Computed values

| Compound | Space group | System | Functional | Result |
|---|---|---|---|---|
| La3Ni4Si4 | Immm | - | r2SCAN meta-GGA | interband ε2 averaged over 800–2500 nm 31 |
| Mg4InGa | P4/mmm | - | r2SCAN meta-GGA | λ_dip (reflectance) 710 nm; reflectance at the dip minimum 16 % |
| NaBi3O4Cl2 | Amm2 | - | r2SCAN meta-GGA | average Na Bader charge 0.89 e; average Bi Bader charge 1.89 e; average O Bader charge -1.25 e; average Cl Bader charge -0.79 e |
| indium phosphate | Pnma | - | r2SCAN meta-GGA | average In Bader charge 2.11 e; average P Bader charge 3.89 e; average O Bader charge -1.50 e |
| La2BiO2 | I4/mmm | - | r2SCAN meta-GGA | CIELAB lightness 45; color coordinate a* 27; CIE 1976 b* coordinate -11; chroma C* 29 |
| Ca3Mo2O7 | Cc | - | r²SCAN+U | modulus of rigidity (G) 67.6 GPa; modulus of elasticity in tension 177 GPa; Poisson's ratio (μ) 0.31; density ρ 4.62 g/cm3; bulk modulus −V(∂P/∂V) 155 GPa; universal elastic anisotropy (AU) 0.38 |
| Ag7Au2In2Sn | Imm2 | 119Sn Mössbauer spectrum | r2SCAN meta-GGA | Sn isomer shift relative to CaSnO3 or SnO2 1.90 mm/s; Sn quadrupole splitting 0.26 mm/s; Sn-site Vzz -3.03 ×10²¹ V/m²; EFG asymmetry parameter η at the Sn site 0.54 |
| Ba2SrBi6Ta6O27 | Immm | - | r2SCAN meta-GGA | Ba 5p orbital occupancy per atom 5.9; centre of gravity of the occupied Ba 5p states with respect to the top of the valence band -10.06 eV; Bi 6s orbital occupancy per atom 1.8; centre of gravity of the occupied Bi 6s states with respect to the top of the valence band -8.78 eV; Bi 6p orbital occupancy per atom 1.3; centre of gravity of the occupied Bi 6p states with respect to the top of the valence band -3.69 eV |
| V2Mn3Si | Cmmm | - | r2SCAN meta-GGA | magnetization M 0.81 μ_B/atom |
| C10H14O3 | P21 | - | r²SCAN+rVV10 shifted to the HSE06 gap | long-wavelength refractive index 1.66; electronic part of the relative permittivity (εel) 2.77; real refractive index (589 nm) 1.69; long-wavelength Δn 0.210; birefringence (λ = 589 nm) 0.244; νd 34 |
| Nb4SnB2As | P-6m2 | 119Sn Mössbauer spectrum | r2SCAN meta-GGA | Sn isomer shift relative to CaSnO3 or SnO2 1.95 mm/s; Sn quadrupole splitting 2.30 mm/s; Sn-site Vzz -27.7 ×10²¹ V/m²; EFG asymmetry parameter η at the Sn site 0.00 |
| Y3SiS2 | Immm | - | r2SCAN meta-GGA | formation enthalpy -1.88 eV/atom |